r2SCAN run on PbSn2S3 (P-3m1), -0.75% uniaxial strain along [1-100] finished: unit-cell edge length a = 4.127 Å, lattice parameter c = 10.19 Å, calculated density = 5.946 g/cm3, avg. NN distance rNN = 2.914 Å, smallest first-neighbour distance of sulfur = 2.902 Å, maximum first-shell bond length around sulfur = 2.977 Å